Calculated properties

crystal; symmetry; system; functional; remark; result
ZrTiPt₂Si₂; P4̄m2; -; DFT-PBEsol; doubtful; "average high-frequency dielectric constant 17.30; mean long-wavelength refractive index 4.159"
MgLa₂SiSe₆; R3̄; -; sX-LDA; -; theoretical min. direct gap 0.860 eV
Pu₂InGe; P4/mmm; -; DFT-PBEsol; not the ground state; "ρ_calc 12.50 g/cm3; average nearest-neighbour interatomic distance 3.156 angstrom; unit cell dimension a 4.463 angstrom; lattice constant c 4.506 angstrom; ⟨dNN⟩ (Ge site, 12-fold coordination) 3.166 angstrom"
CdSnN₂; I4₁/amd; -; r²SCAN+rVV10; -; DOS within ~0.2 eV of EF 0.048 states/eV per atom
Ti7Bi; I4/mmm; -; DFT-r2SCAN; -; formation enthalpy -0.1 eV/atom
Ba₂CaMoO₆; I4/m; -; DFT-PBEsol; -; "VRH shear modulus G 44.50 GPa; aggregate Young's modulus Y (VRH) 119.0 GPa; elastic stiffness coefficient c11 195.8 GPa; elastic stiffness coefficient c12 84.65 GPa; elastic stiffness coefficient c13 76.46 GPa"
RuNi₃Cu₄; Cmm2; +1.12% shear strain between [010] and [100]; DFT-PBEsol; -; theoretical energy band gap 0.0 eV
Co3Pt3Cu; Cm; +6.75% shear strain between [001] and [010]; HSEsol; doubtful: the run may have ended in a false, metastable or unconverged electronic or spin state; total magnetic moment per atom 1.0 μB per atom
MnPd₂Co; I4/mmm; -; DFT-r2SCAN; -; volume 14 Å3/atom
ordered Cd₀.₂Zn₀.₈Te; R3̄m; -; DFT (LDA); doubtful; DOS within ~0.2 eV of EF 0.429 states/eV per atom
AuCu₄Ni₂; P1̄; -; DFT-PBEsol; -; theoretical energy band gap 0.0 eV
C₅H₃BrN₂O₂; P1; at 4 GPa; HSE06+D3; -; "theoretical min. direct gap 3.196 eV; direction-averaged hole mass mh (harmonic mean) 2.081 m_e"
YB₆; Pm3̄m; +1% biaxial strain in the (110) plane; DFT-HSE06; -; DOS within ~0.2 eV of EF 0.106 states/eV per atom
TiGeO₄; I4̄; on the lattice of SiGeO4; GW (G₀W₀@HSE06); -; "optical absorption threshold at 10 per micron 8.300 eV; R(589 nm) 6.153 %; optical constant n at 589 nm 1.660; optical extinction coefficient at a wavelength of 589 nm 0.000; optical constant n at 193 nm 1.867; optical extinction coefficient at a wavelength of 193 nm 0.000"
Pb₄BeS₄Te; I4/m; -; MACE-MPA-0 (machine-learned potential); -; bulk modulus 32 GPa
C₂H₆Cl₅SeTa; Cmc2₁; +2% biaxial strain in the (001) plane; HSE06+D3; -; volume 18 Å3/atom